Simulation summary

Compound & Symmetry & Method & Density of states within about 0.2 eV of the Fermi level [states/eV per atom] & Mean Fermi velocity [10⁵ m/s] \\
\hline
Y$_2$PtTe & R3m & LDA & 0.333 & 3.259 \\